Calculated properties

| Formula | Case | Theory | Remark | Result |
|---|---|---|---|---|
| low-cristobalite SiO2(101) (single-silanol coverage: 4.9 nm⁻²) | band of the bend of OH bonded to Al and Si (one mode per cell) at the reacting site before the step Al-O-H* + Hf(NMe2)4 → Al-O-Hf(NMe2)3* + HNMe2 (earlier: AlMe3 monomer binds at O-H and loses Me as CH4, then H2O replaces the grafted group's Me with OH, releasing CH4 (twice)), 1.6 nm² per periodic cell | rev-vdW-DF2 | not checked against measurements | infrared intensity (per cell, field normal to the surface) 120 km/mol |
| otherwise H-covered Si(110) | band of the rock of SiH2 bonded to C and Ge (mixed with the rock of CH3 bonded to Si; one mode per cell) at the reacting site after the step SiH3CH3(g) → SiH2CH3* + H* (at two bonded surface atoms (bare Ge and bare Ge)), 1.3 nm² cell | GGA-PBEsol | not checked against measurements; the product may have lower forms; rough, from few k-points | infrared intensity (per cell, summed over both in-plane directions) 1.6 km/mol |